Calculated properties

[AM05] CaPt3Cu2 (space group P6/mmm): mean atomic volume = 16.6 A^3/atom
[MACE-MPA-0 (machine-learned potential)] MoSi4C5 (space group P3m1): mean atomic volume = 11.0 A^3/atom
[GGA-PBEsol] Zn3CoN (space group P4/mmm, No. 123), +1% [001] uniaxial strain: lowest ω_opt(Γ) (< 0 if imaginary) = -129.4 cm^-1
[HSE] C15 NaPt2 (space group Fd-3m, No. 227): computed E_g = 0.00 eV